{"compound": "substitutional rhenium on the molybdenum sublattice of an unsupported 2H-MoS2 monolayer at 4% tensile biaxial strain", "method": "HSE06 hybrid DFT", "remark": "depends on the cell's size; a hybrid suits the metal reservoir poorly; a lower bound, as the guest's own compounds aren't counted; not checked against measurements", "neutral defect formation energy under Mo-rich conditions, with μ_Re referenced to hcp Re [eV]": 1.59, "neutral defect formation energy under S-rich conditions, with μ_Re referenced to hcp Re [eV]": -1.18}
{"compound": "substitutional defect Na_W in an unsupported 2H-WSe2 sheet one monolayer thick", "method": "r2SCAN+rVV10", "remark": "a lower bound, as the guest's own compounds aren't counted; not checked against measurements", "E_f (q = 0, W-rich, μ_Na = μ(bcc Na)) [eV]": 3.83, "E_f (q = 0, Se-rich, μ_Na = μ(bcc Na)) [eV]": 2.21}
{"compound": "Cu on W's site in free-standing monolayer 2H-WS2", "method": "rev-vdW-DF2", "remark": "not checked against measurements", "neutral defect formation energy E_f with respect to fcc copper and bcc tungsten [eV]": 5.60}